Calculated properties

Crystal & Symmetry & System & Functional & E_RPBE(compound) − E_RPBE(competing-phase mixture) [meV atom⁻¹] \\
\hline
orthorhombic ZnSc2N & Cmcm & compare: mixture & RPBE against the same mixture relaxed again & 34 \\
rhombohedral Y8CN3 & R-3m & compare: mixture & RPBE against the same mixture relaxed again & 30 \\
monoclinic Sc6GeS5 & C2/m & compare: mixture & RPBE against the same mixture relaxed again & 8 \\
trigonal InRu15B24 & P3m1 & compare: mixture & RPBE against the same mixture relaxed again & 109 \\